DFT results

## Au3 Zn13 in Amm2, no. 38
r2SCAN meta-GGA results
imaginary part of the dielectric constant due to interband transitions at 3 eV: 6.9
imaginary part of the dielectric constant due to interband transitions at 5 eV: 3.1

## Nb1 Ni4 Zn3 in R-3m, no. 166
r2SCAN meta-GGA results
remark: metallic, and in good metals electrons carry most of the heat
bulk-to-shear modulus ratio: 4.84
longitudinal acoustic velocity: 5.06 km s⁻¹
vt: 2.04 km s⁻¹
Debye-averaged speed of sound: 2.31 km s⁻¹
θD: 297 K
minimum phonon thermal conductivity: 0.95 W m-1 K-1